DFT results

compound  space group  system  method  heat of solution of V on Ti's site [eV]  heat of solution of V on Ti's site at saturation [eV]  change of volume by one atom of V on Ti's site [Å³]
orthorhombic ordered TiGe1.5Si0.5  C222_1  dilute V solute  PBEsol  -0.89  0.43  -4.1